Calculated properties

PBEsol, fully quasi-harmonic run on Tc3Zr3Si2B (P-62m) finished: direction-averaged CLTE (PBEsol, full QHA, T = 300 K) = 6.5 ppm/K
GGA-PBEsol run on SnPdNa (Pnma) finished: direction-averaged CLTE (PBEsol, full QHA, T = 300 K) = 16.4 ppm/K, proportion of the expansion from γ > 0 modes offset by γ < 0 modes at 300 K in PBEsol = 1 %, PBEsol-calculated average linear TEC mismatch with a 21 × 10⁻⁶ K⁻¹ target at T = 300 K = 5.9 ppm/K
GGA-PBEsol run on Zr5AlSb3 (P63/mcm) finished: direction-averaged CLTE (PBEsol, full QHA, T = 300 K) = 9.4 ppm/K, proportion of the expansion from γ > 0 modes offset by γ < 0 modes at 300 K in PBEsol = 0.0 %
GGA-PBEsol run on ZnCdAgHo (F-43m) finished: direction-averaged CLTE (PBEsol, full QHA, T = 300 K) = 19.2 ppm/K, proportion of the expansion from γ > 0 modes offset by γ < 0 modes at 300 K in PBEsol = 0.0 %, PBEsol-calculated average linear TEC mismatch with a 21 × 10⁻⁶ K⁻¹ target at T = 300 K = 3.8 ppm/K
GGA-PBEsol run on Al4RuNi3 (Im-3m) finished: direction-averaged CLTE (PBEsol, full QHA, T = 300 K) = 11.3 ppm/K, proportion of the expansion from γ > 0 modes offset by γ < 0 modes at 300 K in PBEsol = 0.0 %
GGA-PBEsol run on HgPb5Bi2 (I4/mmm) finished: direction-averaged CLTE (PBEsol, full QHA, T = 300 K) = 39.4 ppm/K, fraction of the positive contribution to thermal expansion canceled by modes with negative Grüneisen parameters at 300 K (PBEsol) = 0.0 %
PBEsol, fully quasi-harmonic run on oP10-CrB4 finished: direction-averaged CLTE (PBEsol, full QHA, T = 300 K) = 5.3 ppm/K
GGA-PBEsol run on CoPrO3 (R-3c) finished: direction-averaged CLTE (PBEsol, full QHA, T = 300 K) = 10.9 ppm/K, fraction of the positive contribution to thermal expansion canceled by modes with negative Grüneisen parameters at 300 K (PBEsol) = 0.0 %